Computed values

Task: estimate the DFT (LDA) result for Ag3Cu2NiSn2 in R3m (at 4 GPa).
Answer: calculated bandgap 0.00 eV

Task: estimate the DFT-r2SCAN result for iron oxide (FeO) in No. 225 (+1.5% uniaxial strain along [111]).
Answer: calculated bandgap 0.00 eV

Task: estimate the DFT-r2SCAN result for GeBi2SeTe3 in No. 44 (at 3 GPa) (remark: doubtful: the gap is so narrow that the bands may be crossed or inverted).
Answer: calculated bandgap 0.05 eV

Q: What does GW (G0W0@PBE) give for B3N2P in No. 44?
A: The calculated bandgap is 1.77 eV.

Task: estimate the HSE03 result for ZrTiS4 in Cmmm (remark: doubtful: the step to a band edge, which was taken from another method's bands, may not hold here).
Answer: calculated bandgap 0.43 eV

Task: estimate the DFT-PBE result for Zr2W2Se7Te in No. 156 (on the lattice of W2Mo2Se7Te).
Answer: calculated bandgap 0.00 eV

Q: What does DFT-r2SCAN give for ScGaNAs in No. 156?
A: The calculated bandgap is 0.79 eV.

Q: What does DFT-PBE give for indium manganese iron oxide (In2MnFeO6) in No. 146 (remark: not the ground state)?
A: The calculated bandgap is 0.00 eV.

Task: estimate the DFT-PBEsol result for GaVS4 in Cmcm (+0.8% biaxial strain in the (001) plane).
Answer: calculated bandgap 0.46 eV

Task: estimate the GW (G0W0@PBE) result for yttrium gallium aluminum nitride (YGaAl2N4) in No. 156 (on the lattice of InGaAl2N4).
Answer: calculated bandgap 2.98 eV

Task: estimate the HSE06@PBE result for Hf3Si3N8 in No. 5 (at 20 GPa).
Answer: calculated bandgap 2.89 eV

Q: What does PBE0 give for niobium vanadium oxide (NbVO5) in No. 31?
A: The calculated bandgap is 4.08 eV.

Task: estimate the DFT-PBEsol result for Ba3SrZr2O8 in Amm2 (-1.5% uniaxial strain along [001]).
Answer: calculated bandgap 2.94 eV

Task: estimate the DFT-PBE result for ZnSc2O4 in Fd-3m (-1% biaxial strain in the (001) plane).
Answer: calculated bandgap 3.07 eV

Task: estimate the HSE06@PBE result for a nanosheet of gallium sulfide (GaS).
Answer: calculated bandgap 3.27 eV

Task: estimate the PBE0 result for gallium phosphide (GaP).
Answer: calculated bandgap 3.03 eV
In experiments on it, the band gap is 2.24 eV (p-type).